compound & symmetry & functional & remark & energy of formation [eV per atom] & experiment \\
\hline
Au3 Li1 Rb2 & P$\bar{3}$m1 & PET-MAD-S 1.6 (machine-learned potential) & - & -0.3 & - \\
HfN & P63/mmc & DFT-LDA & doubtful: it includes the strain energy of another functional's geometry & -2.2 & HfN (B1, Fm-3m): formation enthalpy = -88.2 kcal/mol (298 K) \\
C3 Ge2 Si5 & I$\bar{4}$m2 & PW91 & doubtful: it includes the strain energy of another functional's geometry & 0.2 & - \\
Ge1 P2 Si1 & Cm & PBE+D3 & doubtful: it includes the strain energy of another functional's geometry & -0.1 & - \\